ScGeTe (P4/nmm) by r2SCAN+rVV10 -> formation energy -0.90 eV per atom
NaYHf₈C₂N₈ (P2/m) by GGA-PBEsol -> formation energy -1.63 eV per atom
Pd₃Se₄ (Fd3̄m) by r²SCAN -> formation energy -0.33 eV per atom
CsAuSiS₃ (C2/m) by r2SCAN+rVV10 -> formation energy -0.93 eV per atom
Mg₃Zr₄N₇ (R3m) by r²SCAN -> formation energy -1.56 eV per atom
cubic Zr₂C, spin polarization neglected by r²SCAN -> formation energy -0.74 eV per atom
In₂SeS₂ (R3̄m) by r2SCAN+rVV10 -> formation energy -0.71 eV per atom
CaIr₂GaAl (P4/nmm) by r2SCAN+rVV10 -> formation energy -0.79 eV per atom
Nb2Re4Ni6P11S2 (R3m) by r²SCAN -> formation energy -0.54 eV per atom
BaMg₂AsN (Cmcm) by r²SCAN -> formation energy -0.89 eV per atom
Li₄MgO₃ (R3̄m) by r²SCAN -> formation energy -2.21 eV per atom
β-AgGaO₂ by r²SCAN -> formation energy -1.33 eV per atom
Sb5O6Cl3 (R-3) by HSE -> formation energy -1.11 eV per atom
Lu₁₅W₈MoO₄₈ (P1) by HSEsol -> formation energy -3.09 eV per atom
Mg₁₂Pt₁₁Zn₄ (R3̄m), spin polarization neglected by r²SCAN -> formation energy -0.68 eV per atom
Fe₂ReIn (Cmcm) by r²SCAN -> formation energy 0.05 eV per atom
Li2ZrO3 (Cmmm) by r²SCAN -> formation energy -2.96 eV per atom [expt.: Li2ZrO3 (C2/c): formation enthalpy = -1762.3 kJ/mol (298 K)]
LiNiAlBr6 (C2) by r²SCAN -> formation energy -1.19 eV per atom
Ga₇BN₈ (Pmm2), spin polarization neglected by HSE -> formation energy -0.51 eV per atom
K₄Bi₃SbO₁₂ (R3̄) by r²SCAN -> formation energy -1.41 eV per atom
Ti₆N₇ (P3̄m1) by r²SCAN -> formation energy -1.71 eV per atom
Ba₂FeWO₈ (I4̄) by r²SCAN -> formation energy -2.35 eV per atom
BiMg₈RhSn₁₄O₄₀ (Pm) by r²SCAN -> formation energy -2.00 eV per atom
AuScO₂ (R3̄m) by HSE -> formation energy -2.32 eV per atom